Calculated properties

| crystal | symmetry | case | functional | remark | result |
|---|---|---|---|---|---|
| Al4Ge2LaNi(10-10) slab | R-3m | thickness t = 4.7 Å | HSE06 | - | density of states within about 0.2 eV of the Fermi level 0.372 states/eV per atom |
| AlCoTi(10-10) slab | P-62m | thickness t = 13.9 Å | PBEsol | - | density of states within about 0.2 eV of the Fermi level 0.821 states/eV per atom; spin polarisation near the Fermi level 4.06 %; largest spin moment on one atom 0.283 μB |
| Ag9Cu(110) slab | P4/mmm | thickness t = 4.1 Å | r2SCAN | doubtful | density of states within about 0.2 eV of the Fermi level 0.238 states/eV per atom |
| IrCo3Te8 | C2/m | sheet, 2 layers | rVV10 | - | density of states within about 0.2 eV of the Fermi level 0.621 states/eV per atom |
| TiTa2Mo | Immm | (010) surface, 4.6 Å film | LDA | - | density of states within about 0.2 eV of the Fermi level 1.582 states/eV per atom |
| AuPtW | P4/nmm | - | r2SCAN+rVV10 | - | density of states within about 0.2 eV of the Fermi level 0.413 states/eV per atom |
| YAu2Al2 | I4/mmm | (100) surface, 6.1 Å film | r2SCAN | - | density of states within about 0.2 eV of the Fermi level 0.648 states/eV per atom |
| IrMnTi4 | - | (110)-oriented slab, thickness ≈ 8 Å, Pt substituted for the outermost Ir | v2-sregTM | - | density of states within about 0.2 eV of the Fermi level 0.945 states/eV per atom |
| Y3Cu2Zn4 | C2/m | - | HSE03 | - | density of states within about 0.2 eV of the Fermi level 0.707 states/eV per atom |
| Hf3Zn2 | P4/mmm | - | optPBE-vdW | - | density of states within about 0.2 eV of the Fermi level 0.611 states/eV per atom |
| Cu4Pt(001) slab | I4/m | thickness t = 5.5 Å | HSE06 | - | density of states within about 0.2 eV of the Fermi level 0.284 states/eV per atom |
| dititanium carbide (Ti2C) | Pnma | (100) surface, thickness t = 19.8 Å | LDA | - | density of states within about 0.2 eV of the Fermi level 0.779 states/eV per atom |
| Mg3Zr4 | I4/mmm | - | LDA | - | density of states within about 0.2 eV of the Fermi level 0.693 states/eV per atom |
| Zr2Cu | I4/mmm | (110) surface, 4.5 Å film | r2SCAN | - | density of states within about 0.2 eV of the Fermi level 1.417 states/eV per atom |
| N4Ti4V(001) slab | I4/m | thickness t = 4.2 Å | r2SCAN+D3(BJ) | - | density of states within about 0.2 eV of the Fermi level 0.641 states/eV per atom |
| CrV3(110) slab | P4/mmm | thickness t = 4.1 Å | SG4 | - | density of states within about 0.2 eV of the Fermi level 1.699 states/eV per atom |
| OSc6Sn2(111) slab | Fm-3m | thickness t = 10.2 Å | PBEsol | - | density of states within about 0.2 eV of the Fermi level 1.273 states/eV per atom |
| AuCZr2 | Cmcm | - | r2SCAN | - | density of states within about 0.2 eV of the Fermi level 0.577 states/eV per atom |
| Ag2PdSn(11-20) slab | P-6m2 | thickness t = 6.0 Å | HLE17 | doubtful | density of states within about 0.2 eV of the Fermi level 0.411 states/eV per atom |
| SrYZn2Ga2 | P-3m1 | (11-20) surface, 6.7 Å film | HSE06 | - | density of states within about 0.2 eV of the Fermi level 0.605 states/eV per atom |
| AgPd5Sc4(110) slab | P4/mmm | thickness t = 9.3 Å | rev-vdW-DF2 | doubtful | density of states within about 0.2 eV of the Fermi level 0.545 states/eV per atom |
| CrGeMnV(110) slab | F-43m | thickness t = 8.1 Å | PBEsol | doubtful | density of states within about 0.2 eV of the Fermi level 0.772 states/eV per atom; spin polarisation near the Fermi level -15.22 %; largest spin moment on one atom 2.233 μB |
| Mo2Ti(10-10) slab | P-3m1 | thickness t = 7.6 Å | r2SCAN+rVV10+SOC | - | density of states within about 0.2 eV of the Fermi level 0.902 states/eV per atom |
| As2CuHo | P4/nmm | - | HSE06 | - | density of states within about 0.2 eV of the Fermi level 0.173 states/eV per atom; spin polarisation near the Fermi level 4.93 %; largest spin moment on one atom 4.016 μB |
| BaCuGa3 | I4mm | - | r2SCAN+D3(BJ)-ATM | - | density of states within about 0.2 eV of the Fermi level 0.386 states/eV per atom |
| Au4RhY5 | P4/mmm | - | r2SCAN+SOC | - | density of states within about 0.2 eV of the Fermi level 0.551 states/eV per atom |
| Pd2Se3Sn(0001) slab | P-3m1 | thickness t = 10.0 Å | OFR2 | - | density of states within about 0.2 eV of the Fermi level 0.629 states/eV per atom |
| NbTe6Zr2 | C2/m | nanosheet, 2 layers thick | r2SCAN+D3(BJ) | - | density of states within about 0.2 eV of the Fermi level 0.476 states/eV per atom |
| Ti3ZnAl2 | P4/mmm | (101) surface, 10.8 Å film | PBEsol | - | density of states within about 0.2 eV of the Fermi level 1.044 states/eV per atom |
| GeHf2(101) slab | I4/mcm | thickness t = 6.1 Å | r2SCAN | - | density of states within about 0.2 eV of the Fermi level 0.831 states/eV per atom |
| CuIn(100) slab | I4/m | thickness t = 14.1 Å | PBEsol | - | density of states within about 0.2 eV of the Fermi level 0.369 states/eV per atom |
| MgZr5Zn4 | P4/mmm | (101) surface, 13.0 Å film | BEEF-vdW | - | density of states within about 0.2 eV of the Fermi level 0.852 states/eV per atom |